DFT results

DD-PBE0 on r²SCAN+rVV10 geometries predicts that rutile TiO2 with 1 Mg for Ti and 1 O vacancy in 8 formula units (lowest arrangement found, (110) film clamped to the lattice of SnO2, space group P1) (remark: not checked against measurements; for one orientation of the dopants) has a theoretical E$_{gap}$ of 4.0 eV.

HSE06 on r²SCAN+rVV10 geometries gives the tetragonal P42/nmc phase of ZrO$_{2}$ with Ge on 6.25% of the cation sublattice and charge-uncompensated vacancies on 3.12% of the O sublattice (cell and ions relaxed to zero stress, single Zr$_{30}$Ge$_{2}$O$_{62}$ SQS cell) (remark: not checked against measurements) a theoretical E$_{gap}$ (counting any defect levels) of 3.8 eV.

PBEsol gives yttrium- and cerium-doped Pca2_1 HfO$_{2}$ with the two dopants on 12.5% and 6.25% of the cation sites respectively and 3.12% of the O sites vacant for charge compensation (cell and ions relaxed to zero stress, single Hf$_{26}$Y$_{4}$Ce$_{2}$O$_{62}$ SQS cell) (remark: not checked against measurements; the polar phase is strongly distorted) a theoretical E$_{gap}$ (counting any defect levels) of 1.8 eV.

r²SCAN+rVV10 predicts that Pbca-Hf$_{0.5}$Zr$_{0.5}$O$_{2}$ (antipolar orthorhombic polymorph) (coherent with the (001) plane of the polar phase at -1% biaxial strain, in its own most stable orientation, one SQS supercell (Hf$_{16}$Zr$_{16}$O$_{64}$)) (remark: not checked against measurements) has a theoretical E$_{gap}$ of 4.5 eV.

PBEsol predicts that HfO$_{2}$ in the monoclinic P21/c phase with cation-site fractions of 12.5% Al and 6.25% Ti and a compensating O-site vacancy fraction of 3.12% (cell and ions relaxed to zero stress, single Hf$_{26}$Al$_{4}$Ti$_{2}$O$_{62}$ SQS cell) (remark: not checked against measurements) has a theoretical E$_{gap}$ (counting any defect levels) of 2.9 eV.

LDA gives halite-type Al$_{0.67}$Sc$_{0.33}$N with yttrium replacing 16.7% of the host cations (cell and ions relaxed to zero stress, single Al$_{24}$Sc$_{16}$Y$_{8}$N$_{48}$ SQS cell) (remark: the same calculation in HSE06 missed its lab check) a theoretical E$_{gap}$ (counting any defect levels) of 0.6 eV.

DD-PBE0 on r²SCAN+rVV10 geometries predicts that perovskite SrTiO$_{3}$:Y,Al (3 Y_Sr + 3 Al_Ti per 8 f.u.) (one SQS supercell relaxed to zero stress, P1 symmetry) (remark: not checked against measurements) has a theoretical E$_{gap}$ of 4.0 eV.

HSE06 on r²SCAN+rVV10 geometries gives (La, Nb) co-doped monoclinic HfO$_{2}$ (P21/c) with 3.12% La and 3.12% Nb on the cation sites (cell and ions relaxed to zero stress, single Hf$_{30}$LaNbO$_{64}$ SQS cell) (remark: not checked against measurements) a theoretical E$_{gap}$ (counting any defect levels) of 4.5 eV.

HSE06 on r²SCAN+rVV10 geometries gives polar o-phase (Pca21) HfO$_{2}$ containing uncompensated O vacancies at a site concentration of 3.12% (epitaxial (001) film, in-plane biaxial strain of -2%, Hf$_{32}$O$_{62}$ supercell) (remark: not checked against measurements) a theoretical E$_{gap}$ (counting any defect levels) of 2.2 eV.

LDA gives Be-alloyed rock-salt MgO containing 2 Be in place of Mg per 16 formula units (Cm (No. 8), one SQS, σ$_{ij}$ = 0) (remark: not checked against measurements) a theoretical E$_{gap}$ of 4.8 eV.

HSE06 on r²SCAN+rVV10 geometries predicts that Pca2_1 Hf$_{0.5}$Zr$_{0.5}$O$_{2}$:V with 12.5% V and 3.12% charge-compensating vacancies, both on the cation sublattice (cell and ions relaxed to zero stress, single Zr$_{14}$Hf$_{13}$V$_{4}$O$_{64}$ SQS cell) (remark: not checked against measurements) has a theoretical E$_{gap}$ (counting any defect levels) of 3.2 eV.

HSE06 on r²SCAN+rVV10 geometries predicts that polar orthorhombic (Pca21) Hf0.5Zr0.5O2 with Mg on 3.12% of the cation sites and compensating vacancies on 1.56% of the O sites ((001) film at -1% biaxial strain, one quasi-random Zr16Hf15MgO63 cell, uniform polarization reversal through the tetragonal structure) has a theoretical E$_{gap}$ (at the transition state) of 5.6 eV.

r2SCAN gives antipolar orthorhombic (Pbca) ZrO2 with Y on 6.25% of the cation sites and compensating vacancies on 1.56% of the O sites (clamped to the polar phase's (001) plane at -3% biaxial strain, in its own lowest orientation, one quasi-random Zr30Y2O63 cell) (remark: not checked against measurements) a theoretical E$_{gap}$ (counting any defect levels) of 3.9 eV.

rev-vdW-DF2 gives parallel bilayer InSe with AbbA BccB stacking (under +2% biaxial strain, stacking listed bottom to top, anions in uppercase) (remark: not checked against measurements) a theoretical E$_{gap}$ of 0.7 eV.

HSE06 on r²SCAN+rVV10 geometries predicts that perovskite-type PbTiO$_{3}$ ((001) film at +2% biaxial strain, space group Amm2) (remark: not checked against measurements) has a theoretical E$_{gap}$ of 3.3 eV.

HSE06 on r²SCAN+rVV10 geometries predicts that wurtzite Al0.75Sc0.25N with Hf on 8.33% of the cation sites and C on 8.33% of the anion sites (stress-free, one quasi-random Al32Sc12Hf4C4N44 cell, uniform polarization reversal through the layered hexagonal structure) has a theoretical E$_{gap}$ (at the transition state) of 2.3 eV.

HSE06 on r²SCAN+rVV10 geometries gives halite-type Al$_{0.83}$Sc$_{0.17}$N with gadolinium replacing 4.17% of the host cations (cell and ions relaxed to zero stress, single Al$_{38}$Sc$_{8}$Gd$_{2}$N$_{48}$ SQS cell) (remark: this method missed its lab check; 4f levels left out) a theoretical E$_{gap}$ (counting any defect levels) of 2.8 eV.

PBEsol gives HfO$_{2}$ + 6.25 at.% Si (cation basis), orthorhombic Pbca, antipolar (coherent with the (001) plane of the polar phase at -3% biaxial strain, in its own most stable orientation, one SQS supercell (Hf$_{30}$Si$_{2}$O$_{64}$)) (remark: not checked against measurements) a theoretical E$_{gap}$ (counting any defect levels) of 3.8 eV.

DD-PBE0 on r²SCAN+rVV10 geometries gives rutile-type TiO$_{2}$ with 1 Hf substituted for Ti per 8 formula units (epitaxial (110) film fully strained on RuO$_{2}$, monoclinic Cm phase) (remark: not checked against measurements; for one orientation of the dopants; its symmetry isn't settled) a theoretical E$_{gap}$ of 3.2 eV.

HSE06 on r²SCAN+rVV10 geometries gives Sc-doped polar orthorhombic Hf$_{0.5}$Zr$_{0.5}$O$_{2}$ (Pca2₁) with Sc on 6.25% of cation sites and charge-compensating vacancies on 1.56% of O sites ((111)-oriented film at -1% epitaxial strain, biaxial, one Hf$_{15}$Zr$_{15}$Sc$_{2}$O$_{63}$ special quasirandom structure, uniform switching in which polar layers become spacers and vice versa) a theoretical E$_{gap}$ (at the transition state) of 5.4 eV.

PBEsol predicts that tetragonal (P42/nmc) HfO$_{2}$ co-doped with 6.25 at.% La and 6.25 at.% Nb (cation basis) (coherent with the (001) plane of the polar phase at 0% biaxial strain, in its own most stable orientation, one SQS supercell (Hf$_{28}$La$_{2}$Nb$_{2}$O$_{64}$)) (remark: not checked against measurements; the tetragonal cell is distorted, and is tetragonal only on average) has a theoretical E$_{gap}$ (counting any defect levels) of 3.2 eV.

PBEsol predicts that P21/c Hf$_{0.5}$Zr$_{0.5}$O$_{2}$ with 6.25% of the cations replaced by Y, charge-balanced by O vacancies at 1.56% site concentration (coherent with the (111) plane of the polar phase at 0% biaxial strain, in its own most stable orientation, one SQS supercell (Hf$_{15}$Zr$_{15}$Y$_{2}$O$_{63}$)) (remark: not checked against measurements; the monoclinic phase is strongly distorted) has a theoretical E$_{gap}$ (counting any defect levels) of 3.9 eV.

HSE06 on r²SCAN+rVV10 geometries predicts that P42/nmc-phase ZrO$_{2}$ whose cation sites are 6.25% Sc and whose O sites are 1.56% vacant, the vacancies compensating the dopant (coherent with the (111) plane of the polar phase at -2% biaxial strain, in its own most stable orientation, one SQS supercell (Zr$_{30}$Sc$_{2}$O$_{63}$)) (remark: not checked against measurements) has a theoretical E$_{gap}$ (counting any defect levels) of 5.6 eV.

LDA predicts that tetragonal HfO$_{2}$:Ti (P42/nmc, Ti at 6.25% of cations) (coherent with the (111) plane of the polar phase at +2% biaxial strain, in its own most stable orientation, one SQS supercell (Hf$_{30}$Ti$_{2}$O$_{64}$)) (remark: not checked against measurements; the tetragonal cell is distorted, and is tetragonal only on average) has a theoretical E$_{gap}$ (counting any defect levels) of 3.3 eV.

PBEsol predicts that nonpolar orthorhombic Pbcn HfO$_{2}$ co-doped with 6.25% Nb on the cation sublattice and 3.12% N on the anion sublattice (cell and ions relaxed to zero stress, single Hf$_{30}$Nb$_{2}$O$_{62}$N$_{2}$ SQS cell) (remark: not checked against measurements) has a theoretical E$_{gap}$ (counting any defect levels) of 3.4 eV.

HSE06 gives P21/c ZrO$_{2}$ with 3.12% of the cations replaced by Ca, charge-balanced by O vacancies at 1.56% site concentration (cell and ions relaxed to zero stress, single Zr$_{31}$CaO$_{63}$ SQS cell) (remark: not checked against measurements) a theoretical E$_{gap}$ (counting any defect levels) of 5.3 eV.

LDA predicts that the antipolar Pbca polymorph of ZrO$_{2}$ co-substituted with gadolinium (6.25% of metal sites) and germanium (3.12% of metal sites) and compensated by oxygen vacancies (1.56% of oxygen sites) (cell and ions relaxed to zero stress, single Zr$_{29}$Gd$_{2}$GeO$_{63}$ SQS cell) (remark: not checked against measurements; 4f levels left out) has a theoretical E$_{gap}$ (counting any defect levels) of 3.6 eV.

r²SCAN+rVV10 gives the 180° domain wall on (110) in polar orthorhombic (Pca21) Zr$_{0.75}$Hf$_{0.25}$O$_{2}$ (a twin that exchanges a and b, by the operation (b,-a,-c), cations ordered with one Hf in each 12-atom cell) (remark: not checked against measurements) a theoretical E$_{gap}$ (of a single domain, on the supercell's k-mesh) of 4.5 eV, a theoretical E$_{gap}$ (with the walls, on the supercell's k-mesh) of 4.3 eV, a valence band maximum referenced to the monodomain VBM of 0.05 eV and a conduction band offset relative to a single domain of -0.15 eV.

HSE06 on r²SCAN+rVV10 geometries predicts that the 180° domain wall on (010) in polar orthorhombic (Pca21) ZrO$_{2}$ (with the tetragonal pattern reversed and the polar layers in register, which is locally Pbca, strained across the polar axis by 0% along a and +3% along b) (remark: not checked against measurements) has a theoretical E$_{gap}$ (of a single domain, on the supercell's k-mesh) of 5.4 eV, a theoretical E$_{gap}$ (with the walls, on the supercell's k-mesh) of 5.3 eV, a valence band maximum referenced to the monodomain VBM of -0.01 eV and a conduction band offset relative to a single domain of -0.13 eV.

HSE06 on r²SCAN+rVV10 geometries predicts that the 180° DW on (11$\bar{2}$0) in wurtzite-type InN (armchair inversion domain boundary, +2% biaxial strain perpendicular to the c axis) (remark: not checked against measurements; small changes of the gap are unreliable) has a theoretical E$_{gap}$ (of a single domain, on the supercell's k-mesh) of 0.6 eV, a theoretical E$_{gap}$ (with the walls, on the supercell's k-mesh) of 0.7 eV, a valence band maximum referenced to the monodomain VBM of 0.00 eV and a conduction band offset relative to a single domain of 0.02 eV.

HSE06 on r²SCAN+rVV10 geometries predicts that wurtzite GaN with Sc on 50% of the cation sites ((0001) film at +3% biaxial strain, one quasi-random Ga24Sc24N48 cell, uniform polarization reversal through the layered hexagonal structure) has a theoretical E$_{gap}$ (at the transition state) of 2.5 eV.

HSE06 on r²SCAN+rVV10 geometries gives polar Pca2₁ ZrO$_{2}$ with cation-site fractions of 6.25% Y and 6.25% Ta (film orientation (001), biaxial strain -2%, one Zr$_{28}$Y$_{2}$Ta$_{2}$O$_{64}$ SQS, switching path: uniform, via tetragonal) a theoretical E$_{gap}$ (at the transition state) of 5.4 eV.